DFT results

- amorphous HfO2 with 6.7 OH per nm², then modified (added HF: 0.8 per nm²), recoil ejection of F from the surface, primary knock-on atom F, 0.48 Å deeper than the outermost atom, 1 F–Hf bond to the slab, directed along the normal toward vacuum, 1.19 nm² cell, 0 K: RPBE on r²SCAN geometries (remark: not checked against measurements; a learned potential made the glass) rigid dissociation energy for loss of neutral F (no atoms relaxed) 6.96 eV